DFT results

Formula, Symmetry, Theory, Result
Na2NiRhF8, Cmmm, r²SCAN+U, n-type DOS effective mass 22 mₑ; effective conduction band density of states (300 K) 2.6e+21 per cm³; splitting between the lowest CB and the next like-spin CB 1.96 eV; hole mass 3.9 mₑ; hole density-of-states effective mass 6.0 mₑ; NV (300 K) 3.7e+20 per cm³
CuUF6, P-1, r²SCAN+U, average net Bader charge per Cu atom 1.39 e; average net Bader charge per U atom 2.92 e; average net Bader charge per F atom -0.72 e
ScRu2RhC, P4/mmm, r²SCAN, interband part of Im ε(ω) at a photon energy of 0.5 eV 23; interband part of Im ε(ω) at a photon energy of 0.75 eV 20; interband part of Im ε(ω) at a photon energy of 1 eV 17; interband part of Im ε(ω) at a photon energy of 1.25 eV 16; interband part of Im ε(ω) at a photon energy of 1.5 eV 18; interband part of Im ε(ω) at a photon energy of 2 eV 20
Hf6C5, C2/m, r²SCAN, interband part of Im ε(ω) at a photon energy of 0.5 eV 20; interband part of Im ε(ω) at a photon energy of 0.75 eV 16; interband part of Im ε(ω) at a photon energy of 1 eV 16; interband part of Im ε(ω) at a photon energy of 1.25 eV 16; interband part of Im ε(ω) at a photon energy of 1.5 eV 13; interband part of Im ε(ω) at a photon energy of 2 eV 14